DFT results

## K<sub>3</sub>Nb<sub>2</sub>O<sub>6</sub> in #139
r²SCAN results
ρ: 3.83 g cm⁻³
energy relative to competing phases: 76 meV per atom
cohesive energy: 5.43 eV atom⁻¹
total density of states (TDOS) at E<sub>F</sub>: 0.19 per eV per atom

## Th<sub>3</sub>CdC in #221
r²SCAN results
ρ: 10.30 g cm⁻³
energy relative to competing phases: 22 meV per atom
cohesive energy: 5.55 eV atom⁻¹
total density of states (TDOS) at E<sub>F</sub>: 0.62 per eV per atom

## YCuTe<sub>2</sub> in #156
r²SCAN results
ρ: 6.00 g cm⁻³
energy relative to competing phases: 30 meV per atom
cohesive energy: 4.20 eV atom⁻¹

## NaCN in #44
r²SCAN+rVV10 results
ρ: 1.75 g cm⁻³
energy relative to competing phases: 210 meV per atom
cohesive energy: 4.84 eV atom⁻¹
lab value: NaCN (cubic, Fm-3m): density = 1.6 g/cm³

## Li<sub>2</sub>Ca<sub>2</sub>(CO<sub>3</sub>)<sub>3</sub> in #146
r²SCAN results
ρ: 2.53 g cm⁻³
energy relative to competing phases: 34 meV per atom
cohesive energy: 5.73 eV atom⁻¹

## LiTlO<sub>2</sub> in #166
r²SCAN results
ρ: 8.47 g cm⁻³
energy relative to competing phases: 35 meV per atom
cohesive energy: 3.55 eV atom⁻¹

## Ca2Rh3Si in R-3m
r²SCAN results
ρ: 6.76 g cm⁻³
cohesive energy: 4.93 eV atom⁻¹
total density of states (TDOS) at E<sub>F</sub>: 0.434 per eV per atom

## Na2BaMgBi2 in Pmc21
r²SCAN+rVV10 results
ρ: 5.43 g cm⁻³
energy relative to competing phases: 31 meV per atom
cohesive energy: 2.61 eV atom⁻¹

## K<sub>2</sub>LiCaAg in #129
r²SCAN results
ρ: 1.83 g cm⁻³
energy relative to competing phases: 56 meV per atom
cohesive energy: 1.72 eV atom⁻¹
total density of states (TDOS) at E<sub>F</sub>: 0.64 per eV per atom

## TaO<sub>2</sub>Cl in #63
r²SCAN results
ρ: 5.54 g cm⁻³
energy relative to competing phases: 18 meV per atom
cohesive energy: 6.38 eV atom⁻¹

## ScAuBe in Pnma
r²SCAN results
ρ: 8.69 g cm⁻³
energy relative to competing phases: 36 meV per atom
cohesive energy: 4.33 eV atom⁻¹
total density of states (TDOS) at E<sub>F</sub>: 0.58 per eV per atom

## BeB<sub>2</sub>S<sub>4</sub> in #84
r²SCAN results
ρ: 1.57 g cm⁻³
energy relative to competing phases: 137 meV per atom
cohesive energy: 4.56 eV atom⁻¹

## NaTi<sub>3</sub>N<sub>4</sub> in #166
r²SCAN results
ρ: 4.45 g cm⁻³
energy relative to competing phases: -40 meV per atom
total density of states (TDOS) at E<sub>F</sub>: 0.29 per eV per atom

## hexagonal antiperovskite Ba<sub>3</sub>SbN
r²SCAN+rVV10 results
ρ: 5.59 g cm⁻³
energy relative to competing phases: -147 meV per atom
cohesive energy: 3.99 eV atom⁻¹

## La<sub>3</sub>Th in #221
r²SCAN results
ρ: 7.69 g cm⁻³
energy relative to competing phases: 60 meV per atom
cohesive energy: 4.38 eV atom⁻¹
total density of states (TDOS) at E<sub>F</sub>: 1.89 per eV per atom

## Ba5Hg3Pb3 in P-6m2
PBE results
ρ: 7.70 g cm⁻³
energy relative to competing phases: 121 meV per atom
cohesive energy: 2.17 eV atom⁻¹
total density of states (TDOS) at E<sub>F</sub>: 0.71 per eV per atom

## Ca<sub>2</sub>Ag<sub>2</sub>Sn<sub>2</sub>Te<sub>5</sub> in #164
r²SCAN+rVV10 results
ρ: 5.92 g cm⁻³
energy relative to competing phases: 35 meV per atom
cohesive energy: 3.54 eV atom⁻¹

## BaS2 in I4/mcm
r²SCAN+rVV10 results
ρ: 4.09 g cm⁻³
energy relative to competing phases: 25 meV per atom
cohesive energy: 4.46 eV atom⁻¹
lab value: BaS2 (YbS2 type, C2/c): density = 3.84 g/cm³ (single crystal, X-ray density, X-ray diffraction)

## PdSb<sub>6</sub> in #148
r²SCAN results
ρ: 7.47 g cm⁻³
energy relative to competing phases: 90 meV per atom
cohesive energy: 2.82 eV atom⁻¹
total density of states (TDOS) at E<sub>F</sub>: 0.47 per eV per atom

## Y<sub>2</sub>TeI in #166
r²SCAN+rVV10 results
ρ: 5.93 g cm⁻³
energy relative to competing phases: 252 meV per atom
cohesive energy: 4.27 eV atom⁻¹
total density of states (TDOS) at E<sub>F</sub>: 0.55 per eV per atom

## Rb<sub>4</sub>Cl in #166
rev-vdW-DF2 results
ρ: 1.93 g cm⁻³
total density of states (TDOS) at E<sub>F</sub>: 0.594 per eV per atom

## RbMoO<sub>3</sub>F in #3
r²SCAN results
ρ: 3.99 g cm⁻³
energy relative to competing phases: 2 meV per atom
cohesive energy: 5.06 eV atom⁻¹

## BiCl<sub>3</sub> in #62
r²SCAN+D4 results
ρ: 4.92 g cm⁻³
energy relative to competing phases: -259 meV per atom
lab value: BiCl3 (phase not stated): density = 4.75 g/cm³ (298 K)

## Hf<sub>2</sub>SnC MAX phase
r²SCAN+rVV10 results
ρ: 11.80 g cm⁻³
energy relative to competing phases: -23 meV per atom
cohesive energy: 7.01 eV atom⁻¹
total density of states (TDOS) at E<sub>F</sub>: 0.37 per eV per atom
lab value: density = 11.8 g/cm³